DFT results

## monoclinic HfO2 [P21/c], Mg on Hf's site next to W on Hf's site, charge -1, spin 1/2, about C1 symmetry, nucleus: W with 7 O at 1.86 to 2.22 Å, part of the defect and with the most spin
r²SCAN on HSE06 geometries results
net unpaired spin inside the atomic Voronoi polyhedron: 0.742 electrons

## hafnon (hafnium silicate), pair made of a N-for-O substitution and a Si-on-Hf antisite (NO–SiHf), charge 0, spin 1/2, about Cs symmetry, nucleus: Si with 3 O at 1.63 to 1.64 Å and 1 N at 1.78 Å, 1.78 Å from the atom with the most spin
DD-PBE0 on HSE06 geometries results
net unpaired spin inside the atomic Voronoi polyhedron: 0.013 electrons

## zinc-blende GaAs [F-43m], O on As's site next to S on As's site, charge +1, spin 1/2, about Cs symmetry, nucleus: As with 4 Ga at 2.45 to 2.47 Å, 10.12 Å from the atom with the most spin
hybrid DFT (HSE06) results
remark: this charge is never the stable one
net unpaired spin inside the atomic Voronoi polyhedron: 0.004 electrons
p-orbital spin population in the atom's PAW sphere: 0.002 electrons

## monoclinic zirconia, pair made of a La-for-Zr substitution and a Ta-for-Zr substitution (LaZr–TaZr), charge -1, spin 1/2, about C1 symmetry, nucleus: La with 7 O at 2.27 to 2.46 Å, part of the defect, 3.38 Å from the atom with the most spin
hybrid DFT (HSE06) results
net unpaired spin inside the atomic Voronoi polyhedron: 0.002 electrons
f-projected spin magnetization within the atom's PAW sphere: 0.001 electrons

## wurtzite aluminum nitride, pair made of a Sc-for-Al substitution and an Y-for-Al substitution (ScAl–YAl), charge -1, spin 1/2, about C1 symmetry, nucleus: Y with 5 N at 2.15 to 3.00 Å, part of the defect, 3.05 Å from the atom with the most spin
r²SCAN on HSE06 geometries results
net unpaired spin inside the atomic Voronoi polyhedron: 0.209 electrons

## 4H-silicon carbide, pair made of a S-for-C substitution and a missing Si atom (SC–VSi), 4H polytype, charge +1, spin 3/2, on the hexagonal site of Si and the quasi-cubic site of C, about Cs symmetry, nucleus: C with 3 Si at 1.84 to 1.85 Å, with the most spin, mean of 3 alike
r²SCAN on HSE06 geometries results
remark: a state with opposed spins is lower; the ground state is unsure
net unpaired spin inside the atomic Voronoi polyhedron: 0.739 electrons

## zinc-blende InP [F-43m], Si on In's site next to a vacancy of P, charge +1, spin 1/2, about Cs symmetry, nucleus: P with 4 In at 2.55 to 2.57 Å, 6.28 Å from the atom with the most spin, mean of 2 alike
r²SCAN on HSE06 geometries results
net unpaired spin inside the atomic Voronoi polyhedron: 0.020 electrons

## cubic yttrium oxide, pair made of a N-for-O substitution and a missing O atom (NO–VO), charge +2, spin 1/2, about C1 symmetry, nucleus: Y with 4 O at 2.16 to 2.24 Å and 1 N at 2.21 Å, 2.21 Å from the atom with the most spin
PBEsol on HSE06 geometries results
net unpaired spin inside the atomic Voronoi polyhedron: 0.027 electrons